Simulation summary

H3PO4-induced Al–O bond scission in Al(OH)2(H2O)-OSi(OH)3 (a cluster representing aluminum silicate) in water, 3 additional explicit water molecules, 1 M etchant, pathway in which the metal first binds the incoming group; ωB97M-V/SMD//B3LYP-D4 (remark: this method missed its lab check; the metal has fewer neighbors than in many solids, so may react far more easily than its film; the metal may hold too few waters; ωB97M-V's barriers on metals are below measured ones; forms with a further bridge, which can be much lower, were left out); electronic part (gas phase) of the Gibbs activation barrier at 25 °C 11.4 kJ mol⁻¹; ΔΔG‡_solv (continuum model, 25 °C) 46.9 kJ mol⁻¹; thermal enthalpy term in the activation free energy at 25 °C -0.2 kJ mol⁻¹; -TΔS term in the Gibbs free energy barrier at 25 °C -1.3 kJ mol⁻¹
hafnium–oxygen bond rupture by H2O2 in water, with the oxygen–oxygen bond preserved, for the Hf(OSiH3)2(OH)–OSiH3 cluster representing hafnium silicate, 3 additional explicit water molecules, 1 M etchant, pathway in which the metal first binds the incoming group; ωB97M-V/SMD//B3LYP-D4 (remark: this method missed its lab check; the metal has fewer neighbors than in many solids, so may react far more easily than its film; the metal may hold too few waters; ωB97M-V's barriers on metals are below measured ones; forms with a further bridge, which can be much lower, were left out); electronic part (gas phase) of the Gibbs activation barrier at 25 °C 73.8 kJ mol⁻¹; ΔΔG‡_solv (continuum model, 25 °C) -9.1 kJ mol⁻¹; ΔZPVE term in ΔG‡ (25 °C) -6.9 kJ mol⁻¹; thermal enthalpy term in the activation free energy at 25 °C -0.2 kJ mol⁻¹; -TΔS term in the Gibbs free energy barrier at 25 °C -1.4 kJ mol⁻¹
silicon–hydrogen bond cleavage by the HF2⁻ ion in water for silicon modeled as a SiH(SiH3)2-H cluster, 1 additional explicit water molecule(s), etchant 1 mol/L, associative pathway; ωB97M-V/SMD//B3LYP-D4 (remark: this method missed its lab check; rough, as its top isn't a saddle; with so few waters the barrier may be far off); electronic part (gas phase) of the Gibbs activation barrier at 25 °C 11.3 kJ mol⁻¹; ΔΔG‡_solv (continuum model, 25 °C) 30.4 kJ mol⁻¹; ΔZPVE term in ΔG‡ (25 °C) -2.5 kJ mol⁻¹
HOCl oxidation of the Si–H bond of the Si model cluster Si(SiH3)3–H in water, microsolvated by 3 additional waters, 1 mol/L etchant, concerted oxidation; ωB97M-V/SMD//B3LYP-D4 (remark: this method missed its lab check; only the oxidant's O transfer was searched, and its Cl transfer may be much faster); electronic part (gas phase) of the Gibbs activation barrier at 25 °C 142.9 kJ mol⁻¹; ΔΔG‡_solv (continuum model, 25 °C) -45.8 kJ mol⁻¹; ΔZPVE term in ΔG‡ (25 °C) -4.5 kJ mol⁻¹